{"compound": "loss of one N atom from adsorbed CH₃CH(CH₃)NC(CH₃)N to the surface, forming CH₃CH(CH₃)NCCH₃* and N*, on Al-terminated CuAl₂(001) (θ phase)", "method": "r²SCAN+rVV10//rev-vdW-DF2", "remark": "the same calculation in rev-vdW-DF2 missed its lab check", "intrinsic activation energy of the surface step, from the adsorbed reactant [eV]": 1.15}
{"compound": "the reaction Ru(EtCp)2* → Ru(EtCp)* + (EtCp)* on Ru(0001) precovered with 0.6 (EtCp) per nm²", "system": "1.59 nm² cell", "method": "harmonic transition-state theory on RPBE//rev-vdW-DF2", "remark": "DFT didn't follow the whole path; may be too fast, as any rise to the separated fragments isn't counted; the reactant is unbound in this method, so this means little", "log10(k1/s⁻¹), forward step, T = 200 °C": -5.9, "log10(k1/s⁻¹), forward step, T = 300 °C": -2.6, "log10(k1/s⁻¹), forward step, T = 400 °C": -0.3}
{"compound": "gas-phase dissociation TaCl3(OtBu) → TaCl3 + OtBu", "method": "ωB97M-V//ωB97X-D3(BJ)", "remark": "not checked against measurements; a ground state's spin is unsure; spin-contaminated", "dissociation energy at 0 K [eV]": 4.62}
{"compound": "bare TiN(100) surface versus an amorphous SiO₂ surface with 4.1 OH per nm²", "system": "initial uptake of MoOCl4 after the inhibitor (dimethylamino)trimethylsilane (100 Pa; a layer with a one-molecule gap in each cell wherever it stays), partial pressure of the precursor: 10 Pa", "method": "transition-state theory on rev-vdW-DF2//r²SCAN+rVV10 (no better than guessing on published processes)", "remark": "this method missed its lab check on sticking probabilities; first steps on ideal surfaces, not a film's selectivity; one patch of a glass that a learned potential made; the slab has a lower form; this approach missed its lab check on selectivity", "lg of the uptake rate on TiN(100) relative to that on SiO₂, at 250 °C": 8.7}
{"compound": "AlRh", "space_group": "Pm3̄m", "system": "randomly distributed Rh vacancies, c = 2.8/100 per lattice site, or 6% relative to Rh sites only", "method": "DFT (PBEsol)", "typical dNN(Rh–Rh) [Å]": 2.95, "typical nearest-neighbor distance from Rh to Al [Å]": 2.56, "typical dNN(Al–Al) [Å]": 2.95}
{"compound": "Si₂ON₂", "space_group": "Cmc2₁", "system": "ruthenium interstitial defect", "method": "r²SCAN with HSE06 band edges", "remark": "a lower state may be missing; less sure for a partly filled d or f shell; a charge may not be stable; an unsure finite-size correction; the carriers may be the host's own; the host's gap may be too narrow", "ε(2-/3-) − Ev [eV]": 6.57, "Ec − ε(2-/3-) [eV]": 0.04}
{"compound": "second intermediate of Ti-O bond breaking in the aqueous etching of TiO₂ by H₃PO₄ (modeled with the TiF₃-OTi(OH)₃ cluster)", "system": "3 further explicit waters, etchant at 1 mol/L, a path on which the metal first binds the new group; at this point: with the bond whole and a new group other than water on the metal", "method": "B3LYP-D4/C-PCM", "distance between the central Ti and the leaving O [Å]": 2.095}
{"compound": "Nb₂N", "space_group": "P3̄1m", "system": "neutral niobium-site vacancy, chemical potentials bounded by the elemental phases or spontaneous vacancy formation, competing compounds not considered", "method": "optB86b-vdW on r²SCAN geometries", "remark": "not checked against measurements", "Nb-rich formation energy [eV]": 3.10, "N-rich formation energy [eV]": 1.52}
{"compound": "Pt2CuAl", "space_group": "P4/mmm", "system": "r2SCAN structure", "method": "PBEsol + Boltzmann transport with a constant relaxation time", "remark": "the same calculation in r2SCAN missed its lab check on Hall coefficients for a constant mean free path", "ordinary low-field Hall coefficient RH for B ∥ a at 295 K (negative for electrons) [×10⁻¹⁰ m³/C]": 3.40, "normal Hall coefficient at 295 K in a weak magnetic field parallel to c (negative for n-type conduction) [×10⁻¹⁰ m³/C]": 10.1, "low-field ordinary Hall constant at 295 K, averaged over field directions (positive if hole-like) [×10⁻¹⁰ m³/C]": 5.63}
{"compound": "alpha-quartz SiO₂", "system": "hydrogen interstitial defect adjacent to a hydrogen interstitial defect, N↑ − N↓ equivalent to 1 μB at q = -1 and 0 μB at q = -2", "method": "hybrid DFT (HSE06)", "remark": "one charge is never the lowest (negative U); the pair isn't bound at some charges; such energies were too low in their lab check", "optical ionization energy (vertical) for electron detrapping from charge -2 [eV]": 4.46, "photon energy of vertical emission on hole capture at charge -2, if radiative [eV]": 3.36}
{"compound": "a-InGaZnO₄ obtained at a quenching rate of 270 K ps⁻¹", "system": "Zn atom (neighbours O at 1.91, 1.93 and 2.09 Å; H at 1.72 Å; nearest metal In at 3.16 Å; 1.72 Å from the defect) at an O vacancy holding one H (charge +1; as H on metal; the missing O was bonded to 2 In and 1 Zn; nearest metals Zn at 1.9 Å, In at 2.1 Å, In at 2.3 Å, Ga at 3.2 Å and Ga at 3.3 Å)", "method": "DFT (r2SCAN)", "remark": "not checked against measurements; a learned potential made the glass; without the cell's charged background, about 0.2 eV higher per unit of positive charge; with the core hole its sign may differ", "initial-state Zn 1s binding energy relative to the average for zinc in the defect-free film [eV]": 0.21, "defect-induced initial-state shift in the Zn 1s binding energy of the same atom [eV]": 0.95}
{"compound": "chromium–iron neutral-atom pair in isolation", "system": "unrestricted formalism, lowest electronic state obtained", "method": "scalar-relativistic r²SCAN", "2M_S at R = 0.7 Å": 2, "2M_S at R = 0.8 Å": 2, "2M_S at R = 0.9 Å": 2, "2M_S at R = 1 Å": 2, "2M_S at R = 1.1 Å": 2, "2M_S at R = 1.2 Å": 2}
{"compound": "bare (110) face of RuAl", "system": "C atom (in C6H18N3Si; bonded to 3 H and N; one of 6 alike) of reacted SiH(NMe2)3 (split into C6H18N3Si (on Ru) and H (on Ru)), adsorption density 1.00 nm⁻²", "method": "r²SCAN+rVV10", "remark": "other products may be lower", "shortest C-H bond distance [Å]": 1.09, "largest bonded C–H distance [Å]": 1.10, "C–N bond length [Å]": 1.45, "vertical distance above the highest heavy atom of the adsorbate-free surface [Å]": 4.9}
{"compound": "amorphous In-Ga-Zn oxide (In:Ga:Zn = 2:1:1)", "system": "Ga atom (bonded to 5 O; 3.65 Å from the defect) at interstitial H (charge +1; as a hydroxyl; nearest metals Ga at 2.5 Å, Zn at 2.6 Å, In at 2.7 Å, Zn at 2.8 Å and In at 3.0 Å)", "method": "DFT (r2SCAN)", "remark": "such values missed their lab check; a learned potential made the glass; includes a lasting rearrangement of the glass", "⁷¹Ga quadrupolar coupling constant C_Q [MHz]": 20.7, "EFG asymmetry parameter η": 0.45}
{"compound": "H_i in a-In-Ga-O (In:Ga = 1:2)", "system": "q = -1, hydroxyl with O–Ga = 1.89 Å and O–In = 2.10 Å, next O at 1.67 Å from H", "method": "DFT (r2SCAN)", "remark": "a learned potential made the glass; this method's wavenumbers just missed their lab check", "harmonic vibrational frequency of the O-H stretch [cm^-1]": 3121, "O–H distance [Å]": 0.996, "Bader net charge on hydrogen [e]": 0.63}
{"compound": "gaseous RuI(CO)⁻", "system": "triplet, anion of: carbonyliodoruthenium", "method": "ωB97X-D3(BJ)", "ZPE correction [eV]": 0.224, "harmonic frequency of the softest vibrational mode [cm^-1]": 51, "max. harmonic vib. freq. [cm^-1]": 1926}
{"compound": "Si(001)(2×1)-Cl", "system": "band of the antisymmetric Ge-H stretch of GeH3 bonded to Ge (2 modes per cell) at the reacting site after the step GeH4(g) + Cl* → GeH3* + HCl(g) (at a surface Ge atom next to Si), 2.4 nm² surface cell", "method": "r²SCAN+rVV10", "remark": "the product may have lower forms", "lower end of the band's harmonic frequency range [cm^-1]": 2182, "position of the band's highest-lying mode in the harmonic approximation [cm^-1]": 2193}
{"compound": "surface-bound CH₃NCH₂ on aluminum-terminated Al₃Ta(110)", "method": "RPBE//rev-vdW-DF2", "remark": "the same calculation in rev-vdW-DF2 missed its lab check", "adsorption energy, with more negative values meaning stronger binding [eV]": -0.66, "ΔE_form with CH₄, NH₃ and H₂ gases as the energy reference [eV]": 2.66}
{"compound": "HfSi", "space_group": "Pnma", "system": "off-center Cl on Si's site", "method": "r²SCAN + defect scattering theory", "remark": "not checked against measurements; only the initial slope, as a whole at.% may add far less; spin-orbit coupling would change it", "direction-averaged residual resistivity per atomic percent in the dilute limit [μΩ cm per at.%]": 34.0, "dρ_0,a/dc (c → 0) [μΩ cm per at.%]": 36.6, "b-axis residual resistivity per atomic percent in the dilute limit [μΩ cm per at.%]": 31.8, "specific residual resistivity along the c axis (dilute limit) [μΩ cm per at.%]": 33.6}
{"compound": "the gas-phase dissociation GeMeEt → GeMe + C2H5", "method": "CCSD(T)//ωB97X-D3(BJ)", "remark": "not checked against measurements", "dissociation energy at 0 K [eV]": 2.60}
{"compound": "gas-phase dissociative electron attachment e⁻ + SiF3(dmp) → SiF2(dmp)⁻ (rearranged) + F", "system": "dmp: 3-dimethylaminopropyl", "method": "B2GP-PLYP-D3(BJ)//ωB97X-D3(BJ)", "remark": "not checked against measurements", "thermochemical threshold at 0 K [eV]": 5.58}
{"compound": "sublimation 1/2 Zr2(dmap)2(OiPr)6(s) → ZrC14H33NO4(g)", "system": "disordered molecular crystal modeled as ordered, space group P1̄, 2 formula units in the primitive cell", "method": "r²SCAN+rVV10//rev-vdW-DF2", "remark": "the same calculation in rev-vdW-DF2 missed its lab check on differences between like compounds", "electronic energy change on sublimation (no vibrational terms) [kJ mol⁻¹]": 179.5, "sublimation enthalpy at 298 K, estimated as the static lattice energy magnitude minus 2RT [kJ mol⁻¹]": 174.5}
{"compound": "HfF4(100)", "system": "reaction Hf* + 4 F* + pyridine(g) → Hf vacancy + HfF4(py)(g) (py = pyridine) at a top Hf atom (originally bonded to 6 F), 1.52 nm² cell", "method": "HSE06-D3(BJ)//r²SCAN+rVV10", "remark": "not checked against measurements", "ΔE_rxn per atom removed (overall reaction) [eV]": 2.11}
{"compound": "gaseous GaCl3(AsH3)⁺", "system": "doublet, in loosely held pieces, cation of: (arsine)trichlorogallium", "method": "ωB97X-D3(BJ)", "remark": "DFT may falsely share the charge between the ion's pieces", "ZPE correction [eV]": 0.771, "harmonic frequency of the softest vibrational mode [cm^-1]": 32, "max. harmonic vib. freq. [cm^-1]": 2404}